With r2SCAN, we obtain for tetragonal CsTlCdTiO4 [I-4, tetragonal] an absorption edge at α = 10 μm⁻¹ of 3.584 eV, a reflectance (589 nm) of 13.62 %, a refractive index n (λ = 589 nm) of 2.170, a k at 589 nm of 0.000, a refractive index n (λ = 193 nm) of 2.087 and a k at 193 nm of 1.187.
Calculations on In3GaS6 [P1] with HSE03 yield an absorption edge at α = 10 μm⁻¹ of 3.603 eV, a reflectance (589 nm) of 18.75 %, a refractive index n (λ = 589 nm) of 2.527, a k at 589 nm of 0.021, a refractive index n (λ = 193 nm) of 2.437 and a k at 193 nm of 1.470.
Calculations on monoclinic Ba2Sr2PbGeS8 [Pm, monoclinic] with PBEsol yield an absorption edge at α = 10 μm⁻¹ of 2.613 eV, a reflectance (589 nm) of 22.04 %, a refractive index n (λ = 589 nm) of 2.750, a k at 589 nm of 0.216, a refractive index n (λ = 193 nm) of 2.109 and a k at 193 nm of 2.066.
With B3LYP, we obtain for Cu4In4SeS7 [Imm2] an absorption edge at α = 10 μm⁻¹ of 2.668 eV, a reflectance (589 nm) of 21.86 %, a refractive index n (λ = 589 nm) of 2.714, a k at 589 nm of 0.314, a refractive index n (λ = 193 nm) of 2.510 and a k at 193 nm of 1.528.